DFT results

| formula | system | functional | remark | result |
|---|---|---|---|---|
| amorphous Si3N4 with 4.3 NH2 and 4.3 NH per nm², carrying the product of N-H* + Ru(acac)2(CO)2 → N-Ru(acac)(CO)2* + Hacac | H2 adsorbed, lateral cell area: 2.33 nm² | HSE06-D3(BJ)//r²SCAN+rVV10 | not checked against measurements; one patch of a glass that a learned potential made; the precursor's own reaction is doubtful; the slab has a lower form | molecular adsorption energy (negative if bound) -0.45 eV |
| CoSi₂(111) (bare, Si-Co-Si termination) | reaction MoCl5 → MoCl4* + Cl* at a full inhibitor layer of butanethiol (bound by BuSH → C4H9S* + H*; 3.6 per nm²), cell footprint 1.10 nm², gas pressure set to 10 Pa | transition-state theory on rev-vdW-DF2//r²SCAN+rVV10 | not checked against measurements; a product has no bond to the surface, and might desorb; each molecule is taken to wait as the bound ion; from a constrained structure, not a true saddle; the adsorbed precursor is ionized, so this holds only at about one per cell; the product can fall back, so it assumes a further step that takes 1 s; with estimated vibrations | log10 of the net rate per site in s⁻¹, ignoring competing reactions (250 °C) -3.4; log10 of the net rate per site in s⁻¹, ignoring competing reactions (400 °C) -5.4; log10 of the net rate per site in s⁻¹, ignoring competing reactions (550 °C) -7.0 |
| TiN (100), bare | reaction Ru(tmm)(CO)3 → Ru(tmm)(CO)2* + CO* (Ru(tmm)(CO)3 = tricarbonyl(trimethylenemethane)ruthenium) at a full inhibitor layer of dichlorodimethylsilane (bound by SiMe2Cl2 → SiC2H6Cl* + Cl*; 1.7 per nm²), less one molecule per cell,, cell footprint 1.78 nm², gas pressure set to 10 Pa | transition-state theory on r²SCAN+rVV10 | not checked against measurements; from a constrained structure, not a true saddle; its electronic state is in doubt; with estimated vibrations | Arrhenius activation energy of the reaction from the adsorbed state (250 °C) 0.97 eV; log10 of the prefactor of the reaction from the adsorbed state in s⁻¹ (250 °C) 13.1; log10 of the rate constant of the reaction from the adsorbed state in s⁻¹ (250 °C) 3.7; log10 of the forward rate per site in s⁻¹, ignoring the reverse reaction (250 °C) -0.3 |
| bare (111) face of copper | reaction AlCl3 → AlCl2* + Cl* at a full inhibitor layer of aniline (bound by aniline → C6H6N* + ½ H2; 5.4 per nm²), less one molecule per cell,, cell footprint 1.48 nm², gas pressure set to 10 Pa | transition-state theory on optB88-vdW//r²SCAN+rVV10 | not checked against measurements; from a constrained structure, not a true saddle; the top may be a constrained point on the way into the layer; with estimated vibrations | log10 of the rate constant of the reaction from the adsorbed state in s⁻¹ (250 °C) 4.8 |
| amorphous InGaZnO4 with 6.9 OH per nm² | reaction Ru(dmbd)(CO)3 → RuC9H10O3* (in which its C bonds to the surface's O; Ru(dmbd)(CO)3 = tricarbonyl(2,3-dimethylbutadiene)ruthenium), 1.16 nm² cell | r²SCAN+rVV10 | not checked against measurements; one patch of a glass that a learned potential made; the slab has a lower form | reaction energy (from the separated reactants to the adsorbed products) -0.63 eV |
| bare (110) face of tungsten | reaction [C4H11O3P]* + Mo(cht)(CO)3 → [C4H11O3P]Mo(cht)(CO)2* + CO (Mo(cht)(CO)3 = tricarbonyl(cycloheptatriene)molybdenum) at a full inhibitor layer of butylphosphonic acid (bound by BuPO3H2 → PC4H10O3* + ½ H2; 5.4 per nm²), lateral cell area: 1.48 nm² | rev-vdW-DF2//r²SCAN+rVV10 | not checked against measurements; from a constrained structure, not a true saddle | transition-state energy (relative to the separated reactants) 6.01 eV; activation barrier (from the adsorbed state) 6.57 eV |
| OH-terminated wz-CoO(0001), 5.7 bridge-bonded OH per nm², a model for cobalt's native oxide | reaction C6H11O* + H2O → C6H12O + OH* at a full inhibitor layer of 3-hexyne (bound by hexyne + H* → C6H11*; 2.8 per nm²), cell footprint 1.40 nm², gas pressure set to 10 Pa | transition-state theory on rev-vdW-DF2//r²SCAN+rVV10 | r2SCAN+rVV10 missed its lab check on layers' densities and losses; a higher saddle may lie on the way; the top comes before the co-reactant splits; this method nearly closes the oxide's gap | log10 of the reverse rate constant in s⁻¹ (250 °C) 8.4; log10 of the reaction probability per collision (250 °C) -10.5 |
| 4H-SiC(0001), with one H on each top Si atom | reaction Si-H* + MoF6 → Si-MoF5* + HF, 0.98 nm² cell | optB88-vdW//r²SCAN+rVV10 | not checked against measurements; on the hexagonally stacked one of this polytype's two terraces | reaction energy (from the separated reactants to the adsorbed products) 1.45 eV; reaction energy (from the separated reactants to the separated products) 1.67 eV; desorption energy of the gaseous product 0.22 eV |